- clean (001) surface of silicon with 2×1 periodicity, reaction SiH4(g) → SiH3* + H* (dissociative adsorption) at facing atoms of two dimer rows (bare Si and bare Si), A = 2.36 nm² per surface cell: HSE06-D3(BJ)//r2SCAN+rVV10 (remark: not checked against measurements; a state with two lone dangling bonds may have a lower, spin-polarized form) overall reaction energy, from the separated reactants to the product -2.06 eV